Computed values

formula, symmetry, functional, result
C26H10F2N4Se2, #2, r2SCAN+rVV10, density-of-states mass of conduction electrons 2.9 m₀; Nc at 300 K 1.2e+20 cm⁻³; gap to the next-higher conduction band 2.25 eV; hole mass 3.7 m₀; density of states effective mass of holes 4.4 m₀; effective valence band density of states (300 K) 2.3e+20 cm⁻³
Rb2BaPa2S7, #139, r2SCAN+rVV10, density-of-states mass of conduction electrons 3.4 m₀; Nc at 300 K 1.5e+20 cm⁻³; gap to the next-higher conduction band 0.00 eV; hole mass 1.4 m₀; density of states effective mass of holes 2.9 m₀; effective valence band density of states (300 K) 1.2e+20 cm⁻³
Ba3CaS4, Cmmm, r2SCAN+rVV10, density-of-states mass of conduction electrons 0.57 m₀; Nc at 300 K 1.1e+19 cm⁻³; gap to the next-higher conduction band 0.08 eV; hole mass 0.85 m₀; density of states effective mass of holes 2.7 m₀; effective valence band density of states (300 K) 1.1e+20 cm⁻³
chloryl fluoride, #9, r2SCAN+rVV10, density-of-states mass of conduction electrons 10 m₀; Nc at 300 K 8.3e+20 cm⁻³; gap to the next-higher conduction band 0.43 eV; hole mass 4.3 m₀; density of states effective mass of holes 4.8 m₀; effective valence band density of states (300 K) 2.7e+20 cm⁻³
Cs3MnZr7Cl20, #167, r2SCAN+rVV10, density-of-states mass of conduction electrons 18 m₀; Nc at 300 K 1.9e+21 cm⁻³; gap to the next-higher conduction band 0.00 eV; hole mass 3.0 m₀; density of states effective mass of holes 4.6 m₀; effective valence band density of states (300 K) 2.5e+20 cm⁻³
K4SnBr6, #167, r2SCAN+rVV10, density-of-states mass of conduction electrons 4.2 m₀; Nc at 300 K 2.2e+20 cm⁻³; gap to the next-higher conduction band 0.00 eV; hole mass 2.7 m₀; density of states effective mass of holes 3.8 m₀; effective valence band density of states (300 K) 1.9e+20 cm⁻³
K4ZrO4, #2, r2SCAN, density-of-states mass of conduction electrons 0.56 m₀; Nc at 300 K 1e+19 cm⁻³; gap to the next-higher conduction band 1.16 eV; hole mass 14 m₀; density of states effective mass of holes 9.7 m₀; effective valence band density of states (300 K) 7.6e+20 cm⁻³
LiSnO(AsO4), #15, r2SCAN, density-of-states mass of conduction electrons 0.37 m₀; Nc at 300 K 5.7e+18 cm⁻³; gap to the next-higher conduction band 2.46 eV; hole mass 4.1 m₀; density of states effective mass of holes 7.8 m₀; effective valence band density of states (300 K) 5.5e+20 cm⁻³
NiTiAsO6, P-31c, r2SCAN+U, density-of-states mass of conduction electrons 9.1 m₀; Nc at 300 K 6.9e+20 cm⁻³; energy of the next same-spin conduction band above the lowest conduction band 0.00 eV; hole mass 1.1 m₀; density of states effective mass of holes 1.9 m₀; effective valence band density of states (300 K) 6.5e+19 cm⁻³
Cs3CaSn2F9, #164, r2SCAN, density-of-states mass of conduction electrons 2.3 m₀; Nc at 300 K 8.6e+19 cm⁻³; gap to the next-higher conduction band 0.00 eV; hole mass 1.0 m₀; density of states effective mass of holes 0.98 m₀; effective valence band density of states (300 K) 2.4e+19 cm⁻³
difluorobenzene, #14, r2SCAN+rVV10, density-of-states mass of conduction electrons 5.7 m₀; Nc at 300 K 3.4e+20 cm⁻³; gap to the next-higher conduction band 0.00 eV; hole mass 2.7 m₀; density of states effective mass of holes 5.3 m₀; effective valence band density of states (300 K) 3.1e+20 cm⁻³
Rb6AuBr2Cl3, C2/m, r2SCAN+rVV10, density-of-states mass of conduction electrons 2.0 m₀; Nc at 300 K 7.4e+19 cm⁻³; gap to the next-higher conduction band 0.31 eV; hole mass 3.7 m₀; density of states effective mass of holes 7.1 m₀; effective valence band density of states (300 K) 4.8e+20 cm⁻³
C16H21NOTi, #2, r2SCAN+rVV10, density-of-states mass of conduction electrons 19 m₀; Nc at 300 K 2.1e+21 cm⁻³; gap to the next-higher conduction band 0.00 eV; hole mass 8.7 m₀; density of states effective mass of holes 7.6 m₀; effective valence band density of states (300 K) 5.2e+20 cm⁻³
C6H10Cl2N2O, #2, r2SCAN+rVV10, density-of-states mass of conduction electrons 6.1 m₀; Nc at 300 K 3.8e+20 cm⁻³; gap to the next-higher conduction band 0.18 eV; hole mass 2.8 m₀; density of states effective mass of holes 2.8 m₀; effective valence band density of states (300 K) 1.2e+20 cm⁻³
Mg2Al2S5, #164, r2SCAN+rVV10, density-of-states mass of conduction electrons 1.4 m₀; Nc at 300 K 4.3e+19 cm⁻³; gap to the next-higher conduction band 0.02 eV; hole mass 2.0 m₀; density of states effective mass of holes 4.2 m₀; effective valence band density of states (300 K) 2.2e+20 cm⁻³
C13H16AgClN2, P-1, r2SCAN+rVV10, density-of-states mass of conduction electrons 12 m₀; Nc at 300 K 1e+21 cm⁻³; gap to the next-higher conduction band 0.00 eV; hole mass 16 m₀; density of states effective mass of holes 7.8 m₀; effective valence band density of states (300 K) 5.5e+20 cm⁻³
CsTl2ZnCl5, #140, r2SCAN+rVV10, density-of-states mass of conduction electrons 0.71 m₀; Nc at 300 K 1.5e+19 cm⁻³; gap to the next-higher conduction band 0.04 eV; hole mass 1.3 m₀; density of states effective mass of holes 4.8 m₀; effective valence band density of states (300 K) 2.6e+20 cm⁻³
Mn6OF11, Cm, r2SCAN+U, density-of-states mass of conduction electrons 1.8 m₀; Nc at 300 K 6.1e+19 cm⁻³; energy of the next same-spin conduction band above the lowest conduction band 3.78 eV; energy separation to the opposite-spin conduction band minimum 2.56 eV; hole mass 5.3 m₀; density of states effective mass of holes 4.6 m₀
RbCu3O2, #164, r2SCAN, density-of-states mass of conduction electrons 2.0 m₀; Nc at 300 K 7.2e+19 cm⁻³; gap to the next-higher conduction band 0.80 eV; hole mass 1.1 m₀; density of states effective mass of holes 2.6 m₀; effective valence band density of states (300 K) 1.1e+20 cm⁻³
CeMgS3, #11, r2SCAN, density-of-states mass of conduction electrons 40 m₀; Nc at 300 K 6.3e+21 cm⁻³; gap to the next-higher conduction band 0.00 eV; hole mass 0.41 m₀; density of states effective mass of holes 0.42 m₀; effective valence band density of states (300 K) 6.9e+18 cm⁻³
CsAgCrCl6, #5, r2SCAN+U+rVV10, density-of-states mass of conduction electrons 14 m₀; Nc at 300 K 1.4e+21 cm⁻³; energy of the next same-spin conduction band above the lowest conduction band 1.80 eV; hole mass 12 m₀; density of states effective mass of holes 9.5 m₀; effective valence band density of states (300 K) 7.3e+20 cm⁻³
K3LiHf2S6, C2/m, r2SCAN, density-of-states mass of conduction electrons 1.3 m₀; Nc at 300 K 3.6e+19 cm⁻³; gap to the next-higher conduction band 0.14 eV; hole mass 1.0 m₀; density of states effective mass of holes 1.9 m₀; effective valence band density of states (300 K) 6.5e+19 cm⁻³
RbPdScCl6, #149, r2SCAN+rVV10, density-of-states mass of conduction electrons 7.5 m₀; Nc at 300 K 5.1e+20 cm⁻³; energy of the next same-spin conduction band above the lowest conduction band 0.00 eV; energy separation to the opposite-spin conduction band minimum 1.72 eV; hole mass 12 m₀; density of states effective mass of holes 10 m₀
CuV3O8, #2, r2SCAN, density-of-states mass of conduction electrons 3.0 m₀; Nc at 300 K 1.3e+20 cm⁻³; energy of the next same-spin conduction band above the lowest conduction band 0.08 eV; energy separation to the opposite-spin conduction band minimum 0.44 eV; hole mass 2.9 m₀; density of states effective mass of holes 2.9 m₀